| compound | symmetry | method | remark | result |
|---|---|---|---|---|
| CsK2InCl4 | P2/m | r2SCAN+rVV10 | doubtful | hole mass (harmonic mean over directions) 2.557 m_e |
| BaMnSO | P21/m | r2SCAN | doubtful | hole mass (harmonic mean over directions) 3.022 m_e |
| CaZn2Se3 | P3m1 | r2SCAN | - | hole mass (harmonic mean over directions) 0.564 m_e |
| Cu2ZnCl4 | P-42m | LDA (VWN) | - | hole mass (harmonic mean over directions) 1.590 m_e |
| NaAgSeTe2 | C2/c | HSE06 | - | hole mass (harmonic mean over directions) 0.451 m_e; highest zone-centre vibration of the computed cell 208.8 cm⁻¹ |
| WMo2S5Te | Cm | r2SCAN+D3(BJ) | - | hole mass (harmonic mean over directions) 0.846 m_e |
| SrNb2O6 | C2/m | PBEsol | doubtful | hole mass (harmonic mean over directions) 1.254 m_e |
| In2AlPSb2 | I-4m2 | r2SCAN | - | hole mass (harmonic mean over directions) 0.122 m_e |